DFT results

When Cl diffusion along the Σ5 (001) twist grain boundary in fcc Cu is calculated with r2SCAN meta-GGA (remark: this method missed its lab check), the segregation energy relative to the most stable site in bulk Cu (negative = favourable) is -0.94 eV. We ran RPBE on r2SCAN+rVV10 geometries on a shorted metal-ferroelectric-metal structure of Pca2_1 ZrO$_{2}$(001) with Ta(110) as top and bottom electrodes (ferroelectric thickness 8 cation layers, mismatch strain applied to the bcc Ta metal, abrupt junctions, one domain, P referred to centrosymmetric cubic fluorite) (remark: the same calculation in HSE06 missed its lab check) and found that its φ$_{Bn}$ at the interface where P points from the electrode into the film is 0.81 eV and its n-type SBH (polarization into the interface) is 1.26 eV. When scission of the silicon–oxygen bond of Si(OH)$_{3}$-OC(O)CH$_{3}$, a cluster model of deposited SiO$_{2}$, by H$_{3}$PO$_{4}$ in water (3 additional explicit water molecules, 1 M etchant, associative mechanism) is calculated with PBE0-D3(BJ)/SMD//B3LYP-D4 (remark: this method missed its lab check), the relative Gibbs energy of the pre-reactive complex (25 °C, separated reactants as zero) is 3.1 kJ mol⁻¹, the ΔG of TS1 for Si-O bond formation at 25 °C with respect to the separate reactants is 33.6 kJ mol⁻¹, the ΔG(INT) vs. separated reactants (adduct, 25 °C) is 15.1 kJ mol⁻¹ and the relative Gibbs energy of the post-reaction complex (25 °C, separated reactants as zero) is -22.8 kJ mol⁻¹. We ran DD-PBE0 on HSE06 geometries on B on Si's site next to P on Si's site in HfSiO4 (space group I41/amd) (charge -1, spin 1/2, about C1 symmetry, nucleus: Hf with 8 O at 2.11 to 2.27 Å, 3.48 Å from the atom with the most spin) (remark: this charge is never the stable one; the isotropic part lacks core polarization) and found that its ¹⁷⁷Hf Fermi contact hyperfine interaction is -6.81 MHz and its dipolar ¹⁷⁷Hf hyperfine coupling constant T (A∥ = a$_{iso}$ + 2T) is 0.32 MHz.